Calculated properties

Calculations on a Zn atom (with a share of the trapped electrons; neighbours O at 1.99, 2.01 and 2.11 Å; nearest metal Zn at 2.53 Å; 1.3 Å from the defect) at an O vacancy (charge 0; the missing O was bonded to 1 Ga and 2 Zn; nearest metals Zn at 1.3 Å, Ga at 1.6 Å, Zn at 1.7 Å, Zn at 3.4 Å and Ga at 3.5 Å) in a-GaZnO (Ga:Zn = 1:2) with HSE06 ΔSCF on r²SCAN geometries (remark: not checked against measurements; a learned potential made the glass) yield a ΔE<sub>B</sub>(Zn 2p) with respect to the pristine-film Zn average of 0.11 eV.